Computed values

When NiF2 (101) on top of MgB9N (0001) is calculated with r2SCAN+rVV10, the work of separation W_sep is 1.34 J m-2, the shortest nearest-neighbor distance across the interface is 1.60 angstrom and the dipole-induced potential shift at the interface is 1.28 eV. When P63mc CdS(10-10) on P-3m1 La2O2S(0001) is calculated with r2SCAN+rVV10, the work of separation W_sep is 0.894 J m-2, the shortest nearest-neighbor distance across the interface is 2.25 angstrom and the dipole-induced potential shift at the interface is 1.63 eV.